Formula	System	Method	Core-level Ir 4f7/2 binding energy (from the Fermi level, calibrated to one measured line) [eV]	Core-level Ir 4f7/2 binding-energy shift (relative to the substrate's own line) [eV]
bare Ir(111)	surface Ir atom (bonded to 9 Ir, and to Br of the adsorbate; level with the adsorbate-free surface's top heavy atom; one of 3 alike) beside adsorbed atomic Br, coverage 0.98 per nm²	PBEsol ΔSCF on r2SCAN+rVV10 geometries	60.47	-0.34